Simulation summary

Sr3AlO4F (space group Pnma, orthorhombic), (010) facet by r2SCAN+rVV10 (remark: about 0.4 eV more on a face of like energy) → electron affinity at the semilocal level -1.50 eV, E_vac − E_VBM (semilocal DFT) 3.50 eV
ThAgZn intermetallic (space group P6_3/mmc, hexagonal), (10-12) facet by r2SCAN → surface energy 1.11 J/m2
Co3SbAs2 (space group Pnma, orthorhombic) by r2SCAN+rVV10 → density 8.74 g/cm^3, cohesive energy of the solid 4.10 eV per atom, electronic density of states at the Fermi level N(E_F) 0.372 per eV per atom
tetraarsenic pentasulfide (As4S5) (space group P2_1/m, monoclinic) by an optimally tuned hybrid with spin-orbit coupling → theoretical E_gap 2.89 eV
Mn4VN5 (manganese vanadium nitride) (space group I4/mmm, tetragonal) by HSE06 → theoretical E_gap 0.00 eV
Th3P4-type Th3As4 by r2SCAN+rVV10 → bulk elastic modulus 105 GPa
potassium octafluorotantalate (K3TaF8) (space group P6_3mc, hexagonal) by r2SCAN → density 4.09 g/cm^3, decomposition energy (negative if stable) -10 meV atom⁻¹, cohesive energy of the solid 4.83 eV per atom
Ag2BeSiO4 (space group I-42d, tetragonal) by HSE06 → theoretical min. direct gap 3.12 eV, theoretical E_gap with SO coupling 3.11 eV
CoNi3Si4 (cobalt nickel silicide) (space group P2_1/m, monoclinic), (10-2) facet, non-spin-polarized by r2SCAN → surface energy 2.18 J/m2
ThHf24Si7O64 (space group P-42m, tetragonal) by r2SCAN → net spin moment 0.00 μB per atom
Mg5Sc2O8 (space group Immm), (110) surface by r2SCAN (remark: may be polar) → surface energy 1.19 J/m2
rubidium cadmium bromide (RbCdBr3) (space group Pnma, orthorhombic) by r2SCAN → volume 32.4 Å³ per atom